Simulation summary

1. gas-phase ligand-exchange reaction HfH₃Cl + AlH₃ → HfH₄ + AlH₂Cl: collision-limit rate theory on CCSD(T)//ωB97X-D3(BJ) (remark: not checked against measurements; no saddle was found, and the real rate may be far lower; the pair may be trapped as a complex) base-10 logarithm of an upper limit to the limiting high-pressure rate constant k∞ in cm³ molecule⁻¹ s⁻¹ at 100 °C -18.6, base-10 logarithm of an upper limit to the limiting high-pressure rate constant k∞ in cm³ molecule⁻¹ s⁻¹ at 200 °C -16.6, base-10 logarithm of an upper limit to the limiting high-pressure rate constant k∞ in cm³ molecule⁻¹ s⁻¹ at 300 °C -15.4, base-10 logarithm of an upper limit to the limiting high-pressure rate constant k∞ in cm³ molecule⁻¹ s⁻¹ at 400 °C -14.4
2. Hf(NH)Cl2 adsorbed on Hf/N-terminated HfN(100): rev-vdW-DF2 d_min(Hf–N), adsorbate Hf to surface N 2.08 angstrom, shortest hafnium-hafnium bond from adsorbate to surface 3.05 angstrom, d_min(Cl–Hf), adsorbate Cl to surface Hf 2.62 angstrom, d_min(N–Hf), adsorbate N to surface Hf 2.16 angstrom, longest Hf–Cl bond in the adsorbed species 2.57 angstrom, Hf–N bond distance in the adsorbate 1.97 angstrom
3. gaseous Se(NH2)(OtBu), name: amido(tert-butoxo)selenium: ωB97M-V//ωB97X-D3(BJ) (remark: not checked against measurements) ionisation energy (vertical) 8.45 eV, adiabatic ionisation energy 7.81 eV, adiabatic electron affinity 0.24 eV
4. gas-phase reaction Rh(CH₂CHCH₂)₃ + HBr → Rh(CH₂CHCH₂)₂Br + CH₃CHCH₂: transition-state theory with Eckart tunneling on ωB97M-V//ωB97X-D3(BJ) (remark: this method missed its lab check on rates) log10 of the high-pressure-limit rate constant (cm³ molecule⁻¹ s⁻¹) at 100 °C -18.0, log10 of the high-pressure-limit rate constant (cm³ molecule⁻¹ s⁻¹) at 200 °C -17.1, log10 of the high-pressure-limit rate constant (cm³ molecule⁻¹ s⁻¹) at 300 °C -16.5, log10 of the high-pressure-limit rate constant (cm³ molecule⁻¹ s⁻¹) at 400 °C -16.1
5. rhombohedral BaTiO₃, Pt_Ti: HSE06 minimum stable charge q_min -2 e
6. five-coordinate site of ScF₃(100), reaction Sc* + 3 F* + 3 iPrOH(g) → Sc vacancy + Sc(OiPr)3(g) + 3 HF(g) at a top Sc atom (originally bonded to 5 F), 1.62 nm² slab cell: HSE06-D3(BJ)//r2SCAN+rVV10 (remark: r2SCAN+rVV10 missed its lab check on which materials etch; includes a rearrangement of the surface; the vacancy's form may be peculiar to r2SCAN+rVV10) overall reaction energy per removed atom 7.28 eV
7. *CH₃CHOH → *CH₂CHOH + *H over Pt(111): rev-vdW-DF2 C–H distance in the transition state, breaking bond 1.55 angstrom, ν‡ (magnitude of the imaginary frequency, fixed slab) 822 1/cm, Bader charge on the adsorbate in the transition state (net) 0.24 e, ZPE correction to the forward barrier -0.14 eV
8. TiAl3 (space group I4/mmm), Y on Ti's site: r²SCAN q_Bader(Y) 1.13 e, magnetic moment on the Y atom 0 μB, Ω_rel 15.6 Å3, shortest yttrium-aluminum distance 2.81 angstrom